Within LC-ωPBE-D3(BJ)/SMD//B3LYP-D4 with no outer waters and a literature proton hydration energy, the acid dissociation [Ru(C3H4N2)(H2O)5]²⁺ ⇌ [Ru(C3H4N2)(OH)(H2O)4]⁺ + H⁺ in water (ligand, in any protonation state: pyrazole) (remark: the same calculation in ωB97M-V/SMD missed its lab check; the method's mean absolute error on like measurements is 4.1 log units) is found to have a pKa at 25 °C of 11.5.